{"formula": "Pb4SO7", "sg": "R3", "xc": "DFT-r2SCAN", "remark": "doubtful: the cell and its end members may not have kept one structure", "energy of mixing from PbO2 and PbS2 in the Pa-3 structure [meV/atom]": 142.8}